Crystal; System; Theory; Remark; Rigid-wall hopping barrier for one step, O staying in its cation tetrahedron [mJ/m²]
the 180° domain wall on (010) in polar orthorhombic (Pca21) HfO2; with the tetragonal pattern kept and the polar layers shifted by half a cell, strained across the polar axis by 0% along a and +1.5% along b; HSE06 on r2SCAN+rVV10 geometries; not checked against measurements; 23.9